DFT results

Compound & Case & Method & Remark & Result \\
\hline
wurtzite Al0.67Sc0.33N alloyed with In at 12.5% of the cation sites & unstressed, disorder represented by a single Al26Sc16In6N48 quasirandom cell & r²SCAN+rVV10 & not checked against measurements & lattice parameter a 3.311 Å; unit-cell edge c 5.095 Å \\
pristine hexagonal La2O3(0001) & reaction La* + SiCl4(g) → [1 Si in La's place, with 1 Cl adsorbed]* + LaCl3(g) at a top La atom (originally bonded to 6 O), surface area of 1.20 nm² per cell & ωB97M-V//r²SCAN+rVV10 & not checked against measurements & conversion reaction energy -1.28 eV \\
reaction Ni(CH3N(CH3)CH2C(CH3)O)(dmap)* → Ni(dmap)* + CH3N(CH3)CH2C(CH3)O* on Ni(111) & dmap: 1-dimethylamino-2-propoxide & r²SCAN+rVV10//rev-vdW-DF2 & this method puts whole depositions too far uphill & reaction energy E_rxn, non-interacting separate adsorbates -0.15 eV \\
polar o-phase of Hf0.5Zr0.5O2 (Pca2₁) & (001) film, biaxial strain ε = -2%, one quasi-random cation arrangement in a Hf16Zr16O64 cell & r2SCAN meta-GGA & not checked against measurements & mean static relative permittivity at constant strain 21.9; out-of-plane static dielectric constant at fixed strain 23.4; mean optical dielectric constant 4.89; static relative permittivity ε_r along the long axis a at constant strain 19.2; κ along b (static, fixed strain) 23.0; polar-axis (c) static dielectric constant, strain-clamped 23.4 \\
hydroxylated monoclinic HfO2(-111), with 2.3 terminal OH and 2.3 bridging OH per nm² & Cl atom (in ClMoO2; bonded to Mo) of the adsorbed product of the step O-H* + MoO2Cl2 → O-MoO2Cl* + HCl, coverage 0.76 per nm² & r²SCAN ΔSCF on r²SCAN+rVV10 geometries & its lab check passed, but had no case like this; the product may have lower forms & Cl 2p3/2 core-electron binding energy (CEBE) from the adsorbate-free substrate's vacuum level on a scale anchored to one measured line 204.40 eV \\
otherwise clean (10-10)-oriented Al0.25Ga0.75N surface & reaction CH3* + H* → CH4(g) (recombinative desorption) at two bonded surface atoms (Ga-CH3 and N-H), A = 1.29 nm² per surface cell & RPBE//r²SCAN+rVV10 & not checked against measurements; one random arrangement of the alloy & reaction energy ΔE_r to the isolated products 1.13 eV; ΔE_r to the adsorbed product state, prior to desorption 1.24 eV; desorption energy of the gas-phase product -0.11 eV \\
second intermediate in the aqueous cleavage of the Si-N bond of Si(NH2)2-NH in the ring Si(NH2)2NH(SiH2NH)2 (a cluster model of silicon nitride) by HF & 3 further explicit waters, etchant at 1 mol/L, associative path; at this point: adduct & B3LYP-D4/C-PCM & - & silicon–nitrogen separation along the bond to the leaving group 1.741 Å; d(Si–F) of the new bond 1.714 Å; angle subtended at the central atom by the added group and the leaving group 92 degrees \\
Σ5 (001) twist grain boundary in bcc Fe & - & DFT (PBEsol) & not checked against measurements; the cut leaves faces that lie above the crystal's plain ones & separation work 4.48 J/m² \\
gaseous NH2I & name: iodoamine & r²SCAN-D4//ωB97X-D3(BJ) & this method's mean absolute error is over its lab check's limit & IP_vert 9.14 eV \\
amorphous SiO2 surface with an OH density of 4.1 nm⁻² & tetrakis(ethylmethylamido)hafnium adsorbed on a full inhibitor layer of butylphosphonic acid (bound by BuPO3H2 + OH* → PC4H10O3* + H2O; 3.4 per nm²), less one molecule per cell,, A = 1.45 nm² per cell & transition-state theory on r²SCAN+rVV10 & not checked against measurements; one patch of a glass that a learned potential made; the slab has a lower form; with estimated vibrations & activation energy of non-dissociative desorption at 250 °C (Arrhenius) 1.50 eV; log10 A (s⁻¹), molecular desorption, 250 °C 24.8; log10 of the first-order rate constant for molecular desorption in s⁻¹ at 150 °C 6.9; log10 of the first-order rate constant for molecular desorption in s⁻¹ at 250 °C 10.4; log10 of the first-order rate constant for molecular desorption in s⁻¹ at 350 °C 12.7 \\
a free-standing (110) film of 8 cation layers cut from polar orthorhombic (Pca21) ZrO2 & polar axis c, with 1 HF taken up on each face per 37 Å² cell & LDA on r²SCAN+rVV10 geometries & not checked against measurements & γ_surf (mean of both faces, relative to the crystal and free HF at 0 K) 0.5 J/m²; relative energy ΔE taking the bulk m-phase (P21/c) and isolated HF at 0 K as zero 191.8 meV per cation; E(parent bulk) − E(monoclinic P21/c bulk) 40.1 meV per cation; ΔE per adsorbed HF with respect to the clean film (negative when adsorption is favored) -2.782 eV \\
Si-I & C_i-Au_Si complex, charge -2, spin 1/2, about Cs symmetry, nucleus: Au with 5 Si at 2.42 to 2.52 Å, part of the defect, 3.48 Å from the atom with the most spin & HSE06 hybrid DFT & transition-metal guests' couplings missed their lab check & A(¹⁹⁷Au) principal value (smallest in magnitude) -1.70 MHz; ¹⁹⁷Au principal hyperfine coupling constant of intermediate magnitude -3.31 MHz; largest-magnitude principal value of the ¹⁹⁷Au hyperfine tensor -4.76 MHz; core-polarization part of the isotropic ¹⁹⁷Au hyperfine coupling -0.74 MHz \\
dissociative attachment process e + CF3CH=CF2 → F⁻ + CF2CHCF2 in the gas phase & parent molecule: 1,1,3,3,3-pentafluoropropene & PBE0-D3(BJ)//ωB97X-D3(BJ) & not checked against measurements & thermochemical reaction threshold ΔE(0 K) 1.57 eV \\
interstitial O in amorphous In-Ga-Zn oxide (In:Ga:Zn = 1:4:1) & at a site where it rests at charge 0 as a peroxide ion, with O bonded to Ga at 1.85 Å, and O bonded to Ga at 1.87 Å, Ga at 2.26 Å & HISS & a learned potential made the glass; not checked against measurements, and a related check on crystals missed; one site in one model; includes a lasting rearrangement of the glass & (0/2−) CTL below the CBM 1.86 eV; (0/2−) CTL above the VBM 1.89 eV \\
the gas-phase reaction Sb(tBu)3 → Sb(tBu)2 + tBu & - & a collision-limit estimate on ωB97M-V//PBE0-D3(BJ) & not checked against measurements & upper-bound log10 k(p→∞) at 200 °C, with k in s⁻¹ -0.3; upper-bound log10 k(p→∞) at 300 °C, with k in s⁻¹ 3.4; upper-bound log10 k(p→∞) at 400 °C, with k in s⁻¹ 6.0 \\
B1 MgO & point defect P_O, spin-1 center with charge +1, near-D_3d configuration & PBEsol on HSE06 geometries & such values missed their lab check; not corrected for spin contamination & spin-spin contribution to the zero-field splitting D 6705 MHz; magnitude of the spin-spin contribution to the fine-structure parameter E 0.00 MHz \\